Calculated properties

| Compound | System | Theory | Remark | Result |
|---|---|---|---|---|
| amorphous SiO₂ surface with an OH density of 4.1 nm⁻² | reaction O-H* + Ru(EtCp)2 → O-Ru(EtCp)* + EtCpH (Ru(EtCp)2 = bis(ethylcyclopentadienyl)ruthenium) at a full inhibitor layer of acetic acid (bound by AcOH + OH* → C2H3O2* + H2O; 3.4 per nm²), A = 1.45 nm² per cell | rev-vdW-DF2//r2SCAN+rVV10 | not checked against measurements; one patch of a glass that a learned potential made; the slab has a lower form | ETS − E(separated reactants) 2.05 eV; surface reaction barrier starting from the adsorbed state 2.79 eV; energy of the adsorbed products relative to the separated reactants 1.60 eV; reaction energy from the separated reactants to the separated products 1.99 eV |
| a-Si₃N₄ surface bearing 4.3 NH₂ groups and 4.3 NH groups per nm² | reaction N-H* + Ru(EtCp)(dmpd) → N-Ru(dmpd)* + EtCpH (Ru(EtCp)(dmpd) = (2,4-dimethylpentadienyl)(ethylcyclopentadienyl)ruthenium) at a full inhibitor layer of acetylacetone (enol) (bound by Hacac + NH2* → C5H7O2* + NH3; 3.4 per nm²), less one molecule per cell,, A = 1.16 nm² per cell | rev-vdW-DF2//r2SCAN+rVV10 | not checked against measurements; a spectator ligand has slipped on or left its metal; its edge-sharing tetrahedra may be unusually reactive; one patch of a glass that a learned potential made; the slab has a lower form | ETS − E(separated reactants) 2.71 eV; change in transition-state energy due to the inhibitor (inhibited − uninhibited, most favorable site on each) 1.54 eV; energy of the adsorbed products relative to the separated reactants 1.99 eV |
| amorphous Al2O3 with 7.2 OH per nm² | reaction O-[C2H5]* + MoO2Cl2 → O-MoO2Cl* + [C2H5]Cl at a full inhibitor layer of iodoethane (bound by EtI + H* → C2H5* + HI; 4.5 per nm²), 1.11 nm² cell | optB88-vdW//r2SCAN+rVV10 | not checked against measurements; from a constrained structure, not a true saddle; one patch of a glass that a learned potential made; the slab has a lower form | ETS − E(separated reactants) 0.45 eV; surface reaction barrier starting from the adsorbed state 1.49 eV |
| bare W(110) surface | reaction MoCl5 → MoCl4* + Cl* at a full inhibitor layer of butanethiol (bound by BuSH → C4H9* + S* + ½ H2; 2.7 per nm²), less one molecule per cell,, A = 1.48 nm² per cell | rev-vdW-DF2//r2SCAN+rVV10 | not checked against measurements; an unconfirmed saddle | ETS − E(separated reactants) -4.60 eV; surface reaction barrier starting from the adsorbed state 0.60 eV; change in transition-state energy due to the inhibitor (inhibited − uninhibited, most favorable site on each) 1.54 eV |
| bare Ru(0001) surface | reaction RuCp2 → C10H9Ru* + H* (by C-H scission; RuCp2 = bis(cyclopentadienyl)ruthenium) at a full inhibitor layer of butanal (bound by butanal → C4H7O* + ½ H2; 3.8 per nm²), A = 1.57 nm² per cell | optB88-vdW//r2SCAN+rVV10 | not checked against measurements; the inhibitors move aside, over an unknown barrier | ETS − E(separated reactants) 1.07 eV; surface reaction barrier starting from the adsorbed state 1.90 eV; change in transition-state energy due to the inhibitor (inhibited − uninhibited, most favorable site on each) 2.63 eV; energy of the adsorbed products relative to the separated reactants -0.29 eV |
| bare Mo(110) | reaction [C6H5N]H* + MoO2Cl2 → [C6H5N]MoO2Cl* + HCl at a full inhibitor layer of aniline (bound by aniline → C6H6N* + ½ H2; 2.6 per nm²), 1.54 nm² cell | optB88-vdW//r2SCAN+rVV10 | not checked against measurements | ETS − E(separated reactants) 0.48 eV; energy of the adsorbed products relative to the separated reactants -0.44 eV; reaction energy from the separated reactants to the separated products 0.11 eV |
| amorphous HfO₂ surface with an OH density of 6.7 nm⁻² | reaction O-H* + HfCp2Me2 → O-Hf(C5H5)Me2* + CpH (HfCp2Me2 = bis(cyclopentadienyl)dimethylhafnium) at a full inhibitor layer of (dimethylamino)trimethylsilane (bound by SiMe3(NMe2) + H* → SiC3H9* + C2H7N; 2.5 per nm²), less one molecule per cell,, A = 1.19 nm² per cell | r2SCAN+rVV10 | not checked against measurements; from a constrained structure, not a true saddle; one patch of a glass that a learned potential made | ETS − E(separated reactants) 1.31 eV; surface reaction barrier starting from the adsorbed state 2.36 eV; change in transition-state energy due to the inhibitor (inhibited − uninhibited, most favorable site on each) 1.34 eV |
| bare TiN(100) | reaction MoF6 → MoF5* + F* at a full inhibitor layer of 3-hexyne (bound by hexyne → C6H9* + ½ H2; 2.8 per nm²), less one molecule per cell,, 1.78 nm² cell | rev-vdW-DF2//r2SCAN+rVV10 | not checked against measurements; an unconfirmed saddle; its electronic state is in doubt | ETS − E(separated reactants) -3.54 eV; surface reaction barrier starting from the adsorbed state 0.46 eV; change in transition-state energy due to the inhibitor (inhibited − uninhibited, most favorable site on each) 0.08 eV |